{"compound": "Al2O3 on a 4H-SiC(0001) substrate", "system": "Al atom (bonded to 4 O at 1.71 to 1.78 Å; 3.0 Å from the defect's centre; 5.8 Å into the amorphous Al2O3 from the interface at the Si face (0001) of 4H-SiC) at an O vacancy (charge +2; 2.9 Å into the amorphous Al2O3 from the interface at the Si face (0001) of 4H-SiC) in a stack", "method": "HSE06 hybrid DFT", "remark": "one small model of the interface; includes a wider rearrangement of the stack; atoms move off their sites", "ground-state IAO charge of Al [e]": 1.33}
{"compound": "amorphous Al2O3 capped with amorphous HfO2", "system": "Al atom (bonded to 5 O at 1.81 to 2.00 Å; 2.7 Å from the defect's centre; 0.2 Å into the amorphous Al2O3 from the interface) at an O vacancy (charge +2; 0.5 Å into the amorphous HfO2 from the interface) in a stack", "method": "HSE06 hybrid DFT", "remark": "one small model of the interface; includes a wider rearrangement of the stack; atoms move off their sites", "ground-state IAO charge of Al [e]": 1.29}
{"compound": "amorphous In3GaZn2O8 capped with amorphous Al2O3", "system": "Al atom (bonded to 3 O at 1.81 to 1.84 Å and 1 Al at 2.77 Å; 1.5 Å from the defect's centre; 2.0 Å into the amorphous Al2O3 from the interface) at an O vacancy (charge 0; 2.1 Å into the amorphous Al2O3 from the interface) in a stack", "method": "HSE06 hybrid DFT", "remark": "one small model of the interface", "ground-state IAO charge of Al [e]": 0.90}